r2SCAN+rVV10 gives C10H16CdN2O4S4 (P-1) an average volume of nitrogen atoms by Bader partitioning of 18.8 Å^3, an average volume of hydrogen atoms by Bader partitioning of 6.2 Å^3, an average volume of cadmium atoms by Bader partitioning of 15.3 Å^3, an average volume of carbon atoms by Bader partitioning of 9.2 Å^3, an average volume of oxygen atoms by Bader partitioning of 17.8 Å^3 and an average volume of sulfur atoms by Bader partitioning of 18.2 Å^3. r2SCAN+rVV10 gives Ba8Bi5F (I-4) an average volume of barium atoms by Bader partitioning of 32.4 Å^3, an average volume of bismuth atoms by Bader partitioning of 57.9 Å^3 and an average volume of fluorine atoms by Bader partitioning of 26.4 Å^3. DFT-r2SCAN gives KH2PO4 (I-42d) an average volume of potassium atoms by Bader partitioning of 20.1 Å^3, an average volume of hydrogen atoms by Bader partitioning of 1.1 Å^3, an average volume of phosphorus atoms by Bader partitioning of 2.8 Å^3 and an average volume of oxygen atoms by Bader partitioning of 17.3 Å^3. r2SCAN+rVV10 gives BaTe5 (Cmmm) an average volume of barium atoms by Bader partitioning of 29.3 Å^3 and an average volume of tellurium atoms by Bader partitioning of 34.2 Å^3. DFT-r2SCAN gives YP5O14 (C2/c) an average volume of yttrium atoms by Bader partitioning of 11.9 Å^3, an average volume of phosphorus atoms by Bader partitioning of 2.9 Å^3 and an average volume of oxygen atoms by Bader partitioning of 16.3 Å^3. DFT-r2SCAN predicts that La6Pt3Ag (P21/m) has an average volume of lanthanum atoms by Bader partitioning of 27.9 Å^3, an average volume of platinum atoms by Bader partitioning of 37.2 Å^3 and an average volume of silver atoms by Bader partitioning of 37.7 Å^3. DFT-r2SCAN gives Sr2Pd7In12 (P-6) an average volume of strontium atoms by Bader partitioning of 20.1 Å^3, an average volume of palladium atoms by Bader partitioning of 22.9 Å^3 and an average volume of indium atoms by Bader partitioning of 21.1 Å^3. DFT-r2SCAN gives ScPdSn2 (P4/mmm) an average volume of scandium atoms by Bader partitioning of 11.7 Å^3, an average volume of palladium atoms by Bader partitioning of 21.5 Å^3 and an average volume of tin atoms by Bader partitioning of 23.7 Å^3.